compound & space group & theory & result \\
\hline
Cs2Rb2BeSb2 & R-3m & r2SCAN+rVV10 & mean Bader basin volume (Cs) 42.5 Å³; mean Bader basin volume (Rb) 34.9 Å³; mean Bader basin volume (Be) 6.0 Å³; mean Bader basin volume (Sb) 72.3 Å³ \\
LaPdPt2 & R-3m & r2SCAN & plasma frequency 2.91 eV; rms Fermi velocity 3.01 ×10⁵ m/s; resistivity times mean free path 20.2 ×10⁻¹⁶ Ω m²; lowest plasma frequency 2.21 eV; highest plasma frequency 3.21 eV; resistivity times mean free path along best axis 17.6 ×10⁻¹⁶ Ω m² \\
CrZn₅ & #189 & r2SCAN & site moments (Cr) 3.67 μB \\
TiAg₄ & #87 & r2SCAN & mean spins with what they induce (Ti) 1.04 μB \\
MoFeP & P-62m & r2SCAN & mean Bader charge (Mo) 0.78 e; mean Bader charge (Fe) 0.21 e; mean Bader charge (P) -0.99 e \\
La₇HgBr₁₂ & #148 & r2SCAN+rVV10 & volume 33.9 Å³/atom \\
CaV₂(PO₄)₂ & #15 & r2SCAN+U shifted to the HSE06 gap & refractive index at long wavelengths 1.72; electronic permittivity 2.94; refractive index at 589 nm 1.74; birefringence at long wavelengths 0.005; birefringence at 589 nm 0.005; Abbe number 50 \\
C₈H₉N₃O₂S₂ & #2 & r2SCAN+rVV10 & electron density of states mass 8.2 m_e; effective density of conduction states at 300 K 5.9e+20 per cm³; distance to the next conduction band 0.13 eV; hole mass 13 m_e; hole density of states mass 10 m_e; effective density of valence states at 300 K 8.3e+20 per cm³ \\